DD-r2SCAN gives a Co_In center in bixbyite indium oxide in Ia-3 (In site in a shell of 6 O, mean radius 2.18 Å, charge states +1 and 0 with net moments of 1 μB and 2 μB respectively, the 0 state being metastable) (remark: a lower electronic state was found; the host also self-traps holes; such values missed their lab check) a photoluminescence linewidth at 0 K for recombination of a valence-band hole with the defect in charge state 0 of 0.42 eV.
r2SCAN+rVV10 predicts that fluorinated anatase TiO2(101), with 5.2 terminal F and 5.2 bridging F per nm², after adsorbing 5.2 HF per nm² (1.16 nm² cell) (remark: a rebuilt layer, which a real surface needn't reach; from a provisional projection) has a bond-averaged H-O ICOHP for added H atoms with O coordination number 1 of -9.57 eV and an average covalent bond order ICOBI between H and O for newly added H bonded to 1 O of 0.74.
HSE06 hybrid DFT gives hydrogen interstitial near the interface between orthorhombic HfO2(100) and amorphous SiO2 (z = 6.4 Å into a-SiO2 (z = 0 at interface 1), nearest bonded atoms 1 O at q = +1 and 1 Si at q = -1) (remark: one site in one model; the H stays a proton, with its electrons on the stack's own atoms; its depth differs with its charge; this method missed its lab check) a U_eff = E(q+1) + E(q−1) − 2E(q) at q = 0 of -0.98 eV.
r2SCAN with a full core hole predicts that an O atom (neighbours Ga at 1.83 Å (which has 4 O), Ga at 1.95 Å (6 O), Zn at 1.98 Å (5 O)) in amorphous In-Ga-Zn oxide (In:Ga:Zn = 1:2:1) (defect-free, quenched sample 8, 1 eV broadening, energy scale calibrated to ZnO's measured peak) (remark: not checked against measurements; a learned potential made the glass) has a maximum cross-section σ_max of the 1st of 3 O K-edge absorption peaks of 1.14 Mb, an O K-edge XAS peak cross-section (peak 2 of 3) of 0.78 Mb and an absolute height of the 3rd of 3 oxygen K-edge absorption peaks of 0.42 Mb.
PBE0-D3(BJ)/SMD//B3LYP-D4 gives oxidation of Si(SiH3)2F-H at its Si-H bond by CH3C(O)OOH with added HF in aqueous solution (cluster model of Si) (microsolvated by 3 additional waters, 1 M etchant with its components preassociated, oxidation via a stepwise route) (remark: this method missed its lab check) a G(reactant complex) − G(separated reactants) at 25 °C of 22.2 kJ/mol, a Gibbs free energy of the intermediate (adduct) relative to the separated reactants at 25 °C of 35.3 kJ/mol, a ΔG‡_TS2 vs. infinitely separated reactants, H-O formation, Si-H and O-O scission, 2 H transfers, 25 °C of 79.2 kJ/mol and a relative Gibbs energy of the post-reaction complex (25 °C, separated reactants as zero) of -425.1 kJ/mol.
rev-vdW-DF2//r2SCAN+rVV10 gives the removal of one surface atom as NH3(g) on NbN(100) + 10.3 H/nm² (adsorbed on the bare surface) (lateral cell area of 0.78 nm²) (remark: not checked against measurements; a rebuilt layer, which a real surface needn't reach; an upper bound) a ΔE_removal at the most favorable site found, with any ligands drawn from the surface of 1.71 eV.
r2SCAN+rVV10//rev-vdW-DF2 gives MoBr4 adsorbed on Si-terminated Mo3Si(110) precovered with 5.9 I per nm² (1.35 nm² cell) (remark: the same calculation in rev-vdW-DF2 missed its lab check on clean surfaces; an adsorbed state may be short-lived; it may split as it lands; it binds differently on the clean surface) a change in adsorption energy relative to the clean surface (positive = weaker binding) of 2.85 eV.
optB88-vdW//rev-vdW-DF2 predicts that the reaction Ni(acac)2(g) + 1/2 Si2Cl6(g) + 9/2 H2(g) → NiSi(s) + 2 CH2CHCHCCH2(g) + 3 HCl(g) + 4 H2O(g) (acac: acetylacetonate) (remark: this method missed its lab check, putting depositions too far uphill) has an electronic reaction energy ΔEr of 4.83 eV, a ΔrG at 200 °C, pi = 1 bar for every gas of 2.15 eV, a ΔrG at 300 °C, pi = 1 bar for every gas of 1.56 eV and a ΔrG at 400 °C, pi = 1 bar for every gas of 0.98 eV.